In-Zn-O in the amorphous phase (In:Zn at. ratio 1:1), In atom (bonded to 5 O; 3.88 Å from the defect) at an O vacancy holding one H (charge +1; as H on metal; the missing O was bonded to 2 In and 2 Zn; nearest metals Zn at 1.9 Å, In at 2.1 Å, Zn at 2.6 Å, In at 3.0 Å and In at 3.6 Å)
functional: LAK on r2SCAN geometries
remark: such values missed their lab check, which had only other elements; a learned potential made the glass
quadrupole coupling C_Q of ¹¹⁵In: -100 MHz

amorphous In-Ga oxide (In:Ga = 2:1), In atom (bonded to 5 O; 2.95 Å from the defect) at an O vacancy (charge 0; the missing O was bonded to 1 In and 2 Ga; nearest metals Ga at 1.7 Å, Ga at 2.0 Å, In at 2.4 Å, In at 2.9 Å and Ga at 3.7 Å)
functional: HSE06 on r2SCAN geometries
remark: such values missed their lab check, which had only other elements; a learned potential made the glass; it may ionize in a larger cell; the sign means little, as η is near 1
quadrupole coupling C_Q of ¹¹⁵In: 253 MHz

amorphous In-Ga-Zn oxide (In:Ga:Zn = 3:2:1), In atom (neighbours O at 2.04, 2.11, 2.23, 2.23 and 2.36 Å; H at 1.78 Å; nearest metal Ga at 3.09 Å; 1.78 Å from the defect) at interstitial H (charge -1; as H on metal; nearest metals In at 1.8 Å, In at 2.2 Å, Zn at 2.8 Å, In at 3.2 Å and Ga at 3.4 Å)
functional: HSE06 on r2SCAN geometries
remark: such values missed their lab check, which had only other elements; a learned potential made the glass; usually not the lowest form at this charge; the sign means little, as η is near 1
quadrupole coupling C_Q of ¹¹⁵In: -285 MHz
field-gradient asymmetry η: 0.98

amorphous multicomponent oxide with In, Ga and Zn cations in a mole ratio of 4:1:1, In atom (bonded to 5 O; to 6 O without the defect; 2.46 Å from the defect) at an O vacancy (charge 0; the missing O was bonded to 2 In and 1 Ga; nearest metals Ga at 1.6 Å, In at 1.8 Å, In at 2.5 Å, In at 3.3 Å and In at 3.5 Å)
functional: LAK on r2SCAN geometries
remark: such values missed their lab check, which had only other elements; a learned potential made the glass
quadrupole coupling C_Q of ¹¹⁵In: 312 MHz

amorphous In-Zn oxide (In:Zn = 1:3), In atom (bonded to 5 O; 3.51 Å from the defect) at an O vacancy (charge 0; the missing O was bonded to 4 Zn; nearest metals Zn at 1.2 Å, Zn at 1.5 Å, Zn at 2.6 Å, Zn at 3.0 Å and Zn at 3.0 Å)
functional: LAK on r2SCAN geometries
remark: such values missed their lab check, which had only other elements; a learned potential made the glass; it may ionize in a larger cell; includes a lasting rearrangement of the glass
quadrupole coupling C_Q of ¹¹⁵In: -101 MHz

amorphous In-Zn oxide (In:Zn = 5:1), In atom (bonded to 5 O; 3.97 Å from the defect) (the lower in coupling of 2 such) at an O vacancy holding one H (charge +1; as H on metal; the missing O was bonded to 3 In and 1 Zn; nearest metals In at 1.8 Å, In at 2.0 Å, Zn at 2.2 Å, In at 2.4 Å and In at 3.4 Å)
functional: r2SCAN
remark: such values missed their lab check, which had only other elements; a learned potential made the glass; includes a lasting rearrangement of the glass
quadrupole coupling C_Q of ¹¹⁵In: -191 MHz
field-gradient asymmetry η: 0.85

amorphous In-Ga-Zn oxide (In:Ga:Zn = 1:2:1), In atom (bonded to 5 O and 1 H; to 6 O without the defect; 1.97 Å from the defect) at an O vacancy holding one H (charge +1; as H on metal; the missing O was bonded to 2 In, 1 Ga and 1 Zn; nearest metals Zn at 2.0 Å, In at 2.2 Å, In at 2.3 Å, Ga at 2.5 Å and In at 3.3 Å)
functional: r2SCAN
remark: such values missed their lab check, which had only other elements; a learned potential made the glass
quadrupole coupling C_Q of ¹¹⁵In: 163 MHz
field-gradient asymmetry η: 0.64

In-Zn-O in the amorphous phase (In:Zn at. ratio 2:1), In atom (bonded to 5 O; 3.96 Å from the defect) at interstitial H (charge -1; as a hydroxyl; nearest metals Zn at 2.3 Å, In at 2.5 Å, In at 2.7 Å, In at 2.8 Å and In at 2.9 Å)
functional: r2SCAN
remark: such values missed their lab check, which had only other elements; a learned potential made the glass; it may ionize in a larger cell; metals trap two of the electrons, and in HSE06 such forms are almost never as stable as charge +1
quadrupole coupling C_Q of ¹¹⁵In: -146 MHz
field-gradient asymmetry η: 0.38

In-Ga-O in the amorphous phase (In:Ga at. ratio 1:1), In atom (neighbours O at 2.07, 2.08, 2.09 and 2.31 Å; H at 1.83 Å; nearest metal In at 3.28 Å; 1.83 Å from the defect) at an O vacancy holding one H (charge -1; as H on metal; the missing O was bonded to 3 In and 1 Ga; nearest metals Ga at 1.7 Å, In at 2.0 Å, In at 2.4 Å, In at 2.7 Å and In at 2.9 Å)
functional: HSE06 on r2SCAN geometries
remark: such values missed their lab check, which had only other elements; a learned potential made the glass; the structure isn't a minimum in HSE06; it may ionize in a larger cell; metals trap two of the electrons, and in HSE06 such forms are almost never as stable as charge +1
quadrupole coupling C_Q of ¹¹⁵In: -196 MHz
field-gradient asymmetry η: 0.89

In-Ga-O in the amorphous phase (In:Ga at. ratio 1:2), In atom (bonded to 5 O; 3.69 Å from the defect) at an O vacancy holding two H (charge +2; as one H on metal and a hydroxyl; the missing O was bonded to 3 Ga; nearest metals Ga at 2.0 Å, Ga at 2.1 Å, Ga at 2.3 Å, Ga at 2.8 Å and Ga at 3.1 Å)
functional: HSE06 on r2SCAN geometries
remark: such values missed their lab check, which had only other elements; a learned potential made the glass
quadrupole coupling C_Q of ¹¹⁵In: 120 MHz

amorphous form of InGaZnO₄, In atom (bonded to 5 O; 3.04 Å from the defect) at an O vacancy with one H 2.3 Å away (charge +1; as H on metal; the missing O was bonded to 1 In, 1 Ga and 2 Zn; the metals nearest to the vacant site are Ga at 2.0 Å, Zn at 2.2 Å, Zn at 2.4 Å, In at 3.0 Å and Ga at 3.1 Å)
functional: HSE06 on r2SCAN geometries
remark: such values missed their lab check, which had only other elements; a learned potential made the glass
quadrupole coupling C_Q of ¹¹⁵In: -194 MHz

amorphous In-Zn oxide (In:Zn = 1:2), In atom (bonded to 5 O; to 6 O without the defect; 2.67 Å from the defect) at an O vacancy (charge +2; the missing O was bonded to 2 In and 2 Zn; nearest metals Zn at 2.3 Å, Zn at 2.3 Å, In at 2.7 Å, In at 3.0 Å and Zn at 3.0 Å)
functional: r2SCAN
remark: such values missed their lab check, which had only other elements; a learned potential made the glass
quadrupole coupling C_Q of ¹¹⁵In: 206 MHz
field-gradient asymmetry η: 0.77